Computed values

| Compound | Symmetry | Theory | Theoretical band gap [eV] |
|---|---|---|---|
| orthorhombic C₂As₂Te₃ | Pnma | DFT-HSE06 | 0.5 |